According to r2SCAN, monoclinic In2AlGaP2As2 [P2] has a volume of 24.1 Å³ per atom. According to r²SCAN+SOC, Cu substituting for Rh in Nb2Mn3Rh [P63/mmc] (1 in 6) has a substitution energy of 0.89 eV. At the r²SCAN+SOC level, a neutral silver vacancy (VAg) (next to 8 Ag, 3 Mg and 1 Y) in monoclinic MgYAg6 [C2/m] (32-atom supercell) shows a density of states within about 0.4 eV of the Fermi level of 0.387 states/eV per atom. According to LDA, substitutional tantalum on the silver site (TaAg) in 3R-AgAlO2 (site fraction 1/7) (remark: doubtful: the moment doesn't fit the electron count, so bands are partly filled on this k-mesh) has a net spin moment of the cell of 1.704 μB and a largest spin moment on one atom of 0.768 μB.